rev-vdW-DF2 run on Sr5Ca2 (C2/m, #12) (remark: doubtful: it includes the strain energy of another functional's geometry) finished: formation enthalpy = 0.02 eV per atom
MACE-MPA-0 (machine-learned potential) run on Hf5Ga2N3 (R-3m, #166), neutral Hf-site vacancy (VHf) (site 1 of 3), 40-atom supercell, referenced to the pure elements finished: formation enthalpy = 2.90 eV
sX-LDA run on Fe-langasite Sr3Fe3Si2SbO14, Ni atom occupying a Fe lattice site (NiFe), site fraction 1/6 (remark: not the ground state) finished: calculated largest Eg near the Fermi energy = 3.866 eV, calculated energy gap between occupied and unoccupied states = 3.866 eV, total spin moment per cell = 28 Bohr magnetons, maximum spin magnetic moment on a single atom = 4.493 Bohr magnetons
r2SCAN+SOC run on BaPt2Zn2 (100) (I4/mmm, #139), 6.5 Å thin film (remark: doubtful) finished: D(E) averaged from about 0.2 eV below to about 0.2 eV above EF = 0.305 states/eV per atom
HSE06+D3(BJ) run on Hf2Pt4Se8TeS3 (P1, #1) finished: calculated bandgap = 1.04 eV
HISS run on BaCu2O3 (Cmmm, #65), neutral O-site vacancy (VO) (3-fold site), cell size N_atoms = 36 finished: D(E) averaged from about 0.4 eV below to about 0.4 eV above EF = 0.159 states/eV per atom
r2SCAN+SOC run on Mg6RhBi2 (10-10) (P-62m, #189), 21.1 Å thin film finished: work function φ = 3.65 eV
HSE06 hybrid DFT run on Sr3Pd2Al9 (Immm, #71), Sn atom occupying an Al lattice site (SnAl) (4-fold site), 5.56% Sn-doped finished: D(E) averaged from about 0.4 eV below to about 0.4 eV above EF = 0.328 states/eV per atom
DFT-LDA run on Pt7Ni2, (11-20) slab, around 7 Å thick, {211} surface in the parent cubic setting finished: work function φ = 5.81 eV
r2SCAN meta-GGA run on CsBrF6 (R-3m) finished: formation enthalpy = -1.62 eV per atom
DFT (PBEsol) run on CaWO4 (I4_1/a, #88), Rh atom occupying a W lattice site (RhW), 25% Rh-doped finished: total spin moment per cell = 1 Bohr magnetons, maximum spin magnetic moment on a single atom = 0.353 Bohr magnetons
r2SCAN meta-GGA run on Pt2FeNi2Si2 (C2/m, #12) finished: bulk modulus B = 204 GPa
DFT (PBEsol) run on VWMoRu (F-43m) finished: volume = 14.3 Å3/atom
HSE06 hybrid DFT run on FeAsTe (P21/c), (010) surface, 9.1 Å film finished: electron affinity (EA) = 4.76 eV
HSE06 hybrid DFT run on Ba2CaUO6 (010) (P2_1/c, #14), 9.1 Å thin film finished: surface energy per unit area = 1.04 J/m2
r2SCAN meta-GGA run on RuBiAs (001) (P2_1/c, #14), 9.0 Å thin film finished: surface energy per unit area = 0.97 J/m2
BEEF-vdW run on Ca2RhF8 (C2/m, #12) finished: D(E) averaged from about 0.4 eV below to about 0.4 eV above EF = 0.329 states/eV per atom, spin polarization near EF = -77.49 %, maximum spin magnetic moment on a single atom = 0.655 Bohr magnetons
HSE06 hybrid DFT run on breyite (CaSiO3) (P-1, #2), Pd atom occupying a Si lattice site (PdSi) (site 2 of 3), site fraction 1/6 finished: unit-cell edge length a = 6.902 Å, cell length b = 6.668 Å, cell parameter along the c axis = 9.290 Å, volume change per atom = 1.397 %
HSE06 hybrid DFT run on Y2Sc3SiTe5 (C2/m) finished: D(E) averaged from about 0.4 eV below to about 0.4 eV above EF = 0.245 states/eV per atom
HSE06+D3 run on Ca2PbI6 (P-31m, #162), atomically thin sheet, 2L finished: effective mass of electrons = 0.68 m₀
r2SCAN meta-GGA run on MoPAs (C2/m), (110) surface, 5.9 Å film finished: D(E) averaged from about 0.2 eV below to about 0.2 eV above EF = 0.532 states/eV per atom
DFT (PBEsol) run on TlCrVI6 (11-20) (P312, #149), 14.2 Å thin film finished: magnetization M = 0.67 Bohr magnetons per atom
r2SCAN meta-GGA run on Ru4Rh3Ni (P-6m2, #187) finished: formation enthalpy = 0.03 eV per atom
r2SCAN meta-GGA run on Y2CoIr2Rh (C2/m, #12) finished: polycrystalline longitudinal sound velocity = 4.877 km/s, transverse wave speed cT in a polycrystalline solid = 2.477 km/s, Debye temperature from elastic constants = 321.7 K
HSE06 hybrid DFT run on Hf2CoSn (010) (P2_1/m, #11), 7.2 Å thin film finished: D(E) averaged from about 0.2 eV below to about 0.2 eV above EF = 0.446 states/eV per atom
r2SCAN meta-GGA run on ZnGaBi (F-43m, #216), neutral Bi on the Ga site (BiGa), 24-atom supercell, referenced to the pure elements (remark: doubtful) finished: formation enthalpy = 0.59 eV
AM05 run on SrHOCl (11-20) (P6_3mc, #186), 10.3 Å thin film finished: VBM depth below vacuum = 5.52 eV
PBEsol+SOC run on InAl3N3P (Pm, #6), neutral Al-site vacancy (VAl) (site 1 of 3), cell size N_atoms = 32 finished: total spin moment per cell = 1 Bohr magnetons, maximum spin magnetic moment on a single atom = 0.402 Bohr magnetons, maximum absolute site-resolved orbital moment m_orb = 0.000 Bohr magnetons
DFT (PBEsol) run on La6Sn2Te3S (P-1), Hf substituting for La (next to 2 S, 1 Sn and 3 Te), 1 in 18 finished: D(E) averaged from about 0.4 eV below to about 0.4 eV above EF = 0.452 states/eV per atom
DFT (PBEsol) run on GaAl5N4P2 (P3m1), neutral N vacancy (site 2 of 4), 36-atom cell, from the pure elements finished: formation enthalpy = 5.00 eV
PET-OMAD-S (machine-learned potential) run on Hf2CuAuZn8 (Immm, #71) finished: formation enthalpy = -0.20 eV per atom
DFT (PBEsol) run on hexagonal close-packed Ni, substitutional Nb dopant (NbNi), site fraction 1/36 (remark: doubtful) finished: total spin moment per cell = 18.56 Bohr magnetons